Calculations on BeIF (space group P2₁/c, #14) with an optimally tuned hybrid (PBE-based, with a spin-orbit correction) yield an excess of the minimum direct energy gap over Eg as predicted by the optimally tuned hybrid of 0.00 eV.

With an optimally tuned hybrid (PBE-based, with a spin-orbit correction), we obtain for Ba₂InTaO₆ (space group Fm3̄m, #225) an excess of the minimum direct energy gap over Eg as predicted by the optimally tuned hybrid of 0.00 eV.